Simulation summary

r2SCAN with spin-orbit coupling, ΔSCF scaled to measurement predicts that Ba3Sc4O9 (#148) has a Pb²⁺ A-band absorption energy of 4.53 eV.
r2SCAN with spin-orbit coupling, ΔSCF scaled to measurement predicts that RbBaScSi2O7 (#11) has a Pb²⁺ A-band absorption energy of 5.10 eV.